Compound	Space group	Method	Result
C2H3O7PU	P2_1/c	r²SCAN+rVV10	number of electrons in occupied 6d states per U atom 1.7; U 6d-band center vs. VBM (occupied states) -3.40 eV; number of electrons in occupied 5f states per U atom 2.6; U 5f-band center vs. VBM (occupied states) -1.65 eV; number of electrons in occupied 1s states per H atom 0.5; H 1s-band center vs. VBM (occupied states) -5.07 eV
Zn<sub>7</sub>Ag<sub>2</sub>Mg<sub>3</sub>	R-3m	r²SCAN	V<sub>zz</sub>(Ag) -3.03 ×10²¹ V/m²; asymmetry parameter η of the Ag EFG tensor 0.00
CoSbS<sub>3</sub>	Pnma	r²SCAN	elastic modulus c<sub>44</sub> 29.4 GPa; elastic modulus c<sub>55</sub> 35.9 GPa; elastic modulus c<sub>66</sub> 55.3 GPa
Y2ZnGa	P4/mmm	r²SCAN	heat of formation -0.5 eV atom⁻¹
ThIrIn5	P4/mmm	r²SCAN	bare Drude plasma energy 4.97 eV; minimum unscreened plasma energy over polarizations 3.65 eV; lowest plasmon energy ħω_pl 12.54 eV; solar absorptance α<sub>s</sub> (opaque) 41 %; T<sub>lum</sub> (film thickness 10 nm) 21 %; hyperbolic bandwidth 0.00 eV
CuPt2Se4	Fd-3m	r²SCAN	interband ε<sub>2</sub> at 0.5 eV 22; interband ε<sub>2</sub> at 0.75 eV 13; interband ε<sub>2</sub> at 1 eV 4.9; interband ε<sub>2</sub> at 1.25 eV 8.9; interband ε<sub>2</sub> at 1.5 eV 12; interband ε<sub>2</sub> at 2 eV 14
La<sub>4</sub>GeBiTe<sub>2</sub>	P2/m	r²SCAN+rVV10	heat of formation -1.6 eV atom⁻¹
La5YBi6	C2/m	r²SCAN+rVV10	nearest-neighbour Y–Bi distance 3.22 Å; nearest-neighbour La–Bi distance 3.29 Å